DFT results

| Crystal | Space group | Theory | Formation energy [eV atom⁻¹] |
|---|---|---|---|
| Ca3GeTe4 | R3m | rev-vdW-DF2 | -1.29 |
| InNb2HTe4 | R3m | PBE | -0.39 |
| HgInGaSe2 | P3m1 | r2SCAN+rVV10 | -0.46 |
| LiSi₂P₃ | Imm2 | r2SCAN | -0.37 |
| GaSiS | P3̄m1 | r2SCAN+rVV10 | -0.49 |
| TlGa2S2 | P-6m2 | r2SCAN+rVV10 | -0.54 |
| YKI₃ | P6₃ | r2SCAN+rVV10 | -1.50 |
| Zr₂NBr₂ | P3̄m1 | r2SCAN+rVV10 | -1.70 |
| Al₃AuMg₂ | R3̄m | r2SCAN | -0.21 |
| ZnGeTeO6 | P312 | r2SCAN | -1.43 |
| Ag₃O₂ | Immm | PBEsol | -0.02 |
| CuRb₂HCl₆ | I4/mmm | r2SCAN+rVV10 | -1.35 |
| FeCrAs₄ | P2/m | r2SCAN | -0.18 |
| Pt3InAl2 | P6/mmm | r2SCAN | -0.83 |
| CuLu₂LiTe₄ | P2₁/m | r2SCAN+rVV10 | -1.20 |
| As₂P₂S₄ | C2/c | r2SCAN | -0.17 |
| GaZr₃ | I4̄ | r2SCAN | -0.36 |
| Y2Ni2Ga7Ge | I4mm | r2SCAN | -0.55 |
| ZnBa₂GeSi₂ | Imm2 | r2SCAN+rVV10 | -0.55 |
| KAsH2 | C2 | r2SCAN | -0.30 |
| Fe3CoN | Pm-3m | r2SCAN | -0.02 |
| InNaSe₂ | Fdd2 | r2SCAN+rVV10 | -0.98 |
| Ti2ReC3 | P63/mmc | r2SCAN | -0.58 |
| RuScSb | R3̄m | r2SCAN | -0.63 |